With transition-state theory on rev-vdW-DF2//r2SCAN+rVV10, we obtain for the reaction O-ZnMe* + H → O-Zn* + CH4 (ligand's removal by a hydrogen atom; following O-H* + ZnMe2 → O-ZnMe* + CH4; the grafted Zn is bonded to one O of the surface) on α-cristobalite SiO2(101) with 4.9 single silanols per nm² (1.63 nm² cell) (remark: not checked against measurements) a log10 of the rate of crossing the barrier in s⁻¹ (from the gas at 1 Torr, per free site, 100 °C) of 1.0, a log10 of the rate of crossing the barrier in s⁻¹ (from the gas at 1 Torr, per free site, 200 °C) of 1.9, a log10 of the rate of crossing the barrier in s⁻¹ (from the gas at 1 Torr, per free site, 300 °C) of 2.4 and a log10 of the rate of crossing the barrier in s⁻¹ (from the gas at 1 Torr, per free site, 400 °C) of 2.8.
With transition-state theory on r2SCAN+rVV10, we obtain for the etch step (*Si)Si(OH)3 + HF(g) → *SiH + SiF(OH)3(g) (HF breaking the last Si-Si back bond; once the site has reacted with 2 H2O) on Si(110) surface with each topmost Si atom bonded to one H atom (in-plane cell area of 1.25 nm²) (remark: this method missed its lab check on barriers) a log10 of the rate of crossing the barrier in s⁻¹ (from the gas at 1 Torr, per free site, 25 °C) of -15.0, a log10 of the rate of crossing the barrier in s⁻¹ (from the gas at 1 Torr, per free site, 250 °C) of -7.4, a log10 of the rate of crossing the barrier in s⁻¹ (from the gas at 1 Torr, per free site, 600 °C) of -3.3, a log10 of the rate constant of crossing the barrier in s⁻¹ (from the adsorbed state, 25 °C) of -13.1, a log10 of the rate constant of crossing the barrier in s⁻¹ (from the adsorbed state, 250 °C) of -2.2 and a log10 of the rate constant of crossing the barrier in s⁻¹ (from the adsorbed state, 600 °C) of 3.6.